Within r2SCAN meta-GGA, the (110) surface of zinc-blende AlAs in F-43m (4.0 Å film) is found to have a surface formation energy of 0.69 J/m2.